Within MACE-MPA-0 (machine-learned potential), tetragonal AgIn6Bi (P4/mmm) (remark: doubtful: it relaxed to a cell whose proportions differ from the given one's by over 8%; without LO-TO splitting) is found to have a highest Γ-point phonon frequency of 102 cm^-1. Within WC, CoPtPd2 (I-4m2) is found to have a N(E) within ~0.2 eV of E_F of 1.155 states/eV per atom, a mean magnitude of the group velocity on the Fermi surface of 3.068 10⁵ m/s, a spin polarization P close to the Fermi level of -45.18 % and a maximum local spin moment of 2.028 μB. Within r2SCAN-L, trigonal BaRh2S6 (P-31m) is found to have a N(E) within ~0.2 eV of E_F of 0.498 states/eV per atom. trigonal GaAlNAs (P3m1) was studied in DFT (PBEsol), where its N(E) within ~0.2 eV of E_F equals 0.146 states/eV per atom. monoclinic CdBiI (P21/m) was studied in rVV10, where its cell volume per atom equals 36.7 Å³ per atom. Within HSE06+D3, rhombohedral AsCl3 (R-3) is found to have a length of lattice vector a of 6.921 Å, a lattice parameter c of 19.89 Å, a ρ of 2.189 g cm⁻³, an average nearest-neighbour interatomic distance of 2.185 Å, a shortest As nearest-neighbour distance of 2.185 Å and a d_max from As to its first coordination shell of 2.185 Å. Within HSE06 hybrid DFT, tetragonal Pb4SSeTe2 (P4/mmm) is found to have a calculated E_gap of 0.57 eV. TaPd (P4/nmm) (-2% uniaxial strain along [100]) was studied in DFT-LDA, where its cell volume per atom equals 15.6 Å³ per atom.